DFT results

the relaxation of a second structure type (r2SCAN) gives fluorite-type PtGa2 a DFT energy gap shift ΔEg on conversion to the rutile-type polymorph of 0.00 eV and a volume change on transformation to the rutile structure of 18.3 %.